Formula & Symmetry & Theory & E$_{form}$ [eV/atom] \\
\hline
Ag-Al compound AgAl & P$\bar{6}$m2 & GGA-PBEsol & -0.1 \\